| formula | symmetry | case | method | Hill shear modulus [GPa] | isotropic Young's modulus in the Voigt–Reuss–Hill (VRH) scheme [GPa] | C11 [GPa] | C12 [GPa] | C13 [GPa] |
|---|---|---|---|---|---|---|---|---|
| CaPb2Te3 | P-3m1 | using the SrPb2Te3 cell parameters | PBEsol | 22.35 | 55.33 | 62.68 | 16.53 | 25.63 |